Simulation summary

zinc oxide (P6₃mc), wurtzite structure, in compression along [10-10], other stresses relaxed / r2SCAN / lateral strain in the [1̄21̄0] direction at 0.8% axial compression: 0.4 % / lateral strain in the [1̄21̄0] direction at 2% axial compression: 1.0 % / lateral strain in the [1̄21̄0] direction at 4% axial compression: 2.0 % / lateral strain in the [1̄21̄0] direction at 6% axial compression: 3.1 % / lateral strain in the [1̄21̄0] direction at 8% axial compression: 4.3 % / lateral strain in the [1̄21̄0] direction at 10% axial compression: 5.7 %
CH₃OH(a) → CH₂OH(a) + H(a) on the Ru(101̄5) surface with a preadsorbed oxygen density of 8.9 atoms/nm², 1.35 nm² cell / RPBE//rev-vdW-DF2 (remark: not checked against measurements; the search may have missed a lower arrangement of the layer) / energy of reaction with all species adsorbed separately: 0.79 eV